TiSeTe, freestanding sheet
functional: DFT (PBEsol)
mean 2D Young's modulus: 21.86 N/m